{"compound": "Sc3AsS3", "space_group": "I4_132", "method": "r2SCAN meta-GGA", "compression modulus [GPa]": 69}
{"compound": "Ag3Ca5", "space_group": "I4/mcm", "method": "r²SCAN+rVV10", "compression modulus [GPa]": 33}
{"compound": "Sr3Ge2O7", "space_group": "I4/mmm", "method": "r2SCAN meta-GGA", "compression modulus [GPa]": 152}
{"compound": "cesium uranate", "space_group": "I4/mmm", "method": "r²SCAN+rVV10", "compression modulus [GPa]": 56}